* Si(100)-(2×1), with one NH2 and one H on each dimer, and every NH2 on the same side of the row, gain peak (mostly the symmetric N-H stretch of NH2 bonded to Si) in the infrared difference spectrum (after less before, reacting groups only, field normal to the surface, 20 cm-1 line width) of the step N-H* + SiMe3(NMe2) → N-SiMe3* + HNMe2, 1.2 nm² cell: r2SCAN+rVV10 (remark: the product may have lower forms) harm. freq. 3457 cm^-1